Calculations on fluorite-type cobalt disilicide (Fm-3m, #225) (spin-paired calculation) with DFT (r2SCAN) yield a mass per unit volume of 5.09 g/cm3, a cohesive energy per atom of 5.09 eV atom⁻¹ and a DOS(EF) of 0.318 per eV per atom. As measured, CoSi2 (Fm-3m) has a cohesive energy of 341.1 kcal/mol (latent heat of sublimation). As measured, CoSi2 (cubic, Fm-3m) has a density of 4.9 g/cm³ (298 K).

Calculations on W2OsRh3 (Pmn21, #31) with DFT (r2SCAN) yield a mass per unit volume of 16.70 g/cm3, a formation energy ΔEcp relative to the most competing phases of 45 meV atom⁻¹, a cohesive energy per atom of 6.90 eV atom⁻¹ and a DOS(EF) of 0.65 per eV per atom.

With DFT (r2SCAN), we obtain for LuRuAl (Cmcm, #63) a mass per unit volume of 9.57 g/cm3, a formation energy ΔEcp relative to the most competing phases of 21 meV atom⁻¹, a cohesive energy per atom of 5.36 eV atom⁻¹ and a DOS(EF) of 0.83 per eV per atom.

Calculations on Er2ZnSi3 (Fmmm, #69) with DFT (r2SCAN) yield a mass per unit volume of 7.31 g/cm3, a formation energy ΔEcp relative to the most competing phases of 3 meV atom⁻¹ and a DOS(EF) of 0.20 per eV per atom.

With DFT (r2SCAN), we obtain for GaO (gallium monoxide) (R-3, #148) a mass per unit volume of 4.60 g/cm3, a formation energy ΔEcp relative to the most competing phases of 73 meV atom⁻¹ and a cohesive energy per atom of 4.54 eV atom⁻¹.

With DFT (r2SCAN), we obtain for ThCr2Si2-type LuIr2Si2 (I4/mmm, #139) a mass per unit volume of 12.78 g/cm3, a formation energy ΔEcp relative to the most competing phases of -76 meV atom⁻¹, a cohesive energy per atom of 6.71 eV atom⁻¹ and a DOS(EF) of 0.33 per eV per atom.

Calculations on Ti2Au2C (P-3m1, #164) with DFT (r2SCAN) yield a mass per unit volume of 11.32 g/cm3, a formation energy ΔEcp relative to the most competing phases of 39 meV atom⁻¹, a cohesive energy per atom of 5.41 eV atom⁻¹ and a DOS(EF) of 0.43 per eV per atom.

Calculations on GaSbTe2 (Pnma, #62) with r2SCAN+rVV10 yield a mass per unit volume of 5.43 g/cm3, a formation energy ΔEcp relative to the most competing phases of 58 meV atom⁻¹ and a cohesive energy per atom of 2.92 eV atom⁻¹.

Calculations on Sc2Zr3In10Pb5 (F222) with DFT (r2SCAN) yield a mass per unit volume of 8.86 g/cm3, a formation energy ΔEcp relative to the most competing phases of 100 meV atom⁻¹, a cohesive energy per atom of 3.38 eV atom⁻¹ and a DOS(EF) of 0.38 per eV per atom.

With DFT (r2SCAN), we obtain for Ac3AlTe6 (Cmc21, #36) a mass per unit volume of 6.18 g/cm3, a formation energy ΔEcp relative to the most competing phases of 16 meV atom⁻¹ and a cohesive energy per atom of 4.35 eV atom⁻¹.

Calculations on Ru2AlGeSi (P4/mmm) with DFT (r2SCAN) yield a mass per unit volume of 7.61 g/cm3, a formation energy ΔEcp relative to the most competing phases of 58 meV atom⁻¹, a cohesive energy per atom of 5.50 eV atom⁻¹ and a DOS(EF) of 0.31 per eV per atom.

With DFT (r2SCAN), we obtain for Ni5AlGe3 (P63/mcm) a mass per unit volume of 8.21 g/cm3, a formation energy ΔEcp relative to the most competing phases of 169 meV atom⁻¹, a cohesive energy per atom of 4.47 eV atom⁻¹ and a DOS(EF) of 0.42 per eV per atom.

Calculations on Cd4Nb3SbO14 (R-3m, #166) with DFT (r2SCAN) yield a mass per unit volume of 6.39 g/cm3, a formation energy ΔEcp relative to the most competing phases of 5 meV atom⁻¹ and a cohesive energy per atom of 5.13 eV atom⁻¹.

Calculations on CaCu5Al7 (Imm2, #44) with DFT (r2SCAN) yield a mass per unit volume of 4.76 g/cm3, a formation energy ΔEcp relative to the most competing phases of -1 meV atom⁻¹, a cohesive energy per atom of 3.91 eV atom⁻¹ and a DOS(EF) of 0.24 per eV per atom.

Calculations on AgInP2O7 (silver indium diphosphate) (P21/c, #14) with DFT (r2SCAN) yield a mass per unit volume of 4.62 g/cm3, a formation energy ΔEcp relative to the most competing phases of -30 meV atom⁻¹ and a cohesive energy per atom of 4.94 eV atom⁻¹. Experimentally, it has a density of 4.67 g/cm³ (monoclinic, single crystal, calculated from X-ray cell).

Calculations on TiMnGe (Pnma, #62) with DFT (r2SCAN) yield a mass per unit volume of 6.42 g/cm3, a cohesive energy per atom of 4.48 eV atom⁻¹ and a DOS(EF) of 0.219 per eV per atom.

Calculations on Ca2As2O5 (Pnma, #62) with DFT (r2SCAN) yield a mass per unit volume of 3.88 g/cm3, a formation energy ΔEcp relative to the most competing phases of -55 meV atom⁻¹ and a cohesive energy per atom of 5.04 eV atom⁻¹.

With r2SCAN+U, we obtain for Sr2CrGeO6 (Fm-3m, #225) a mass per unit volume of 5.91 g/cm3.

With DFT (r2SCAN), we obtain for Mn4N3 (Cmmm, #65) a mass per unit volume of 6.14 g/cm3, a formation energy ΔEcp relative to the most competing phases of 29 meV atom⁻¹, a cohesive energy per atom of 4.45 eV atom⁻¹ and a DOS(EF) of 0.32 per eV per atom.

With DFT (r2SCAN), we obtain for Sr3LaAl8 (Pmma, #51) a mass per unit volume of 3.44 g/cm3, a formation energy ΔEcp relative to the most competing phases of 21 meV atom⁻¹, a cohesive energy per atom of 3.51 eV atom⁻¹ and a DOS(EF) of 0.29 per eV per atom.

Calculations on PbAl2O4 (lead aluminate) (Cmcm, #63) with DFT (r2SCAN) yield a mass per unit volume of 5.62 g/cm3 and a cohesive energy per atom of 5.72 eV atom⁻¹. As measured, PbAl2O4 (P21) has a density of 5640 kg/m³.

With r2SCAN+rVV10, we obtain for AlSiNTe2 (P3m1, #156) a mass per unit volume of 4.15 g/cm3, a formation energy ΔEcp relative to the most competing phases of 476 meV atom⁻¹ and a cohesive energy per atom of 3.95 eV atom⁻¹.

Calculations on LaPd11Ag24 (Cm, #8) with DFT (r2SCAN) yield a mass per unit volume of 10.63 g/cm3, a formation energy ΔEcp relative to the most competing phases of 62 meV atom⁻¹, a cohesive energy per atom of 3.37 eV atom⁻¹ and a DOS(EF) of 0.29 per eV per atom.

Calculations on DyO(NO3) (Aem2, #39) with rev-vdW-DF2 yield a mass per unit volume of 5.36 g/cm3 and a formation energy ΔEcp relative to the most competing phases of 9 meV atom⁻¹.